First-principles data

Calculations on hexagonal Ba-Zn-In compound BaZn2In9 [#191] with r²SCAN yield a formation energy of -0.11 eV per atom.